Calculated properties

We ran HSE06-D3//r2SCAN+rVV10 on TiF4 on an amorphous HfO2 film surface with [OH] = 6.7 nm⁻² (molecular adsorbate, areal density 0.84 nm⁻²) (remark: not checked against measurements; partly dissociated, with a bond stretched by over 18%; one small patch, and a learned potential made the glass; a bond of the surface opens) and found that its adsorption energy (negative if bound) is -2.45 eV.